* CaZrBi2 (R-3m), +1.2% uniaxial strain along [1-100]: r2SCAN V/N 30.2 Å³/atom